DFT results

r2SCAN+rVV10 predicts that a surface Ga atom (bonded to 3 O, and to N of the adsorbate; 0.2 Å below the adsorbate-free surface's top heavy atom) beside reacted trisilylamine (split into H8NSi3 (on Ga and O) and H (on Ga)) on β-Ga2O3 (010) surface without adsorbates (coverage 0.73 per nm²) (remark: the surface is metastable, as it has a lower form; other products may be lower) has a shortest Ga-O bond distance of 1.76 angstrom, a maximum bond distance r_max(Ga–O) of 1.84 angstrom and a bond length between surface Ga and adsorbate N of 2.10 angstrom.